{"formula": "Y2MgZn3Ga4", "sg": "P-4m2", "xc": "DFT (r2SCAN)", "remark": "metallic, and in good metals electrons carry most of the heat", "B/G": 1.62, "longitudinal wave speed c_L [km s⁻¹]": 4.90, "sound velocity v_T (shear mode) [km s⁻¹]": 2.85, "average sound velocity [km s⁻¹]": 3.16, "Debye temperature (Θ_D) [K]": 355, "glass limit of κ_lat [W/(m K)]": 0.84}
{"formula": "Sc1 Ti1 Zr4", "sg": "C2/c, No. 15", "xc": "DFT (r2SCAN)", "Re(ε) at 633 nm": -2.3, "Im(ε) at 633 nm": 27}
{"formula": "H5 Rh1 Sr1", "sg": "Pbcm, No. 57", "xc": "DFT (r2SCAN)", "electron effective mass [m₀]": 1.10}
{"formula": "C1 Ta2", "sg": "P-31m, No. 162", "xc": "DFT (r2SCAN)", "elastic constant C11 [GPa]": 470, "elastic constant C12 [GPa]": 197, "elastic constant C13 [GPa]": 173, "elastic constant C33 [GPa]": 518, "elastic constant C44 [GPa]": 157, "elastic constant C15 [GPa]": -20.7}
{"formula": "Al2 Co1 Ir2 Mn1 V2", "sg": "P-4m2, No. 115", "xc": "DFT (r2SCAN)", "V 3d partial density of states at the Fermi level per eV per V atom": 0.77, "Mn 3d partial density of states at the Fermi level per eV per Mn atom": 0.97, "Co 3d partial density of states at the Fermi level per eV per Co atom": 0.15, "Ir 5d partial density of states at the Fermi level per eV per Ir atom": 0.36, "Al 3p partial density of states at the Fermi level per eV per Al atom": 0.14}
{"formula": "Cs1 F6 Hg1 In1", "sg": "Imma, No. 74", "xc": "DFT (r2SCAN)", "E_g (r2SCAN, no SOC) [eV]": 2.69}
{"formula": "Ge1 P3", "sg": "R-3m, No. 166", "xc": "DFT (r2SCAN)", "plasma frequency [eV]": 4.32, "v_F,rms [×10⁵ m/s]": 8.05, "product of electrical resistivity ρ and carrier mean free path λ [×10⁻¹⁶ Ω m²]": 22.2, "minimum plasma frequency [eV]": 3.84, "maximum plasma frequency [eV]": 5.16, "resistivity–mean free path product along the best axis [×10⁻¹⁶ Ω m²]": 16.3}
{"formula": "Ge1 Ni1 O6 Tl2", "sg": "C2/m, No. 12", "xc": "r2SCAN+U", "hole effective mass along the b axis [m₀]": 2.1, "hole effective mass at 12 degrees from the crystallographic c direction [m₀]": 3.2, "hole mass 12° off the bc-plane normal [m₀]": 8.5}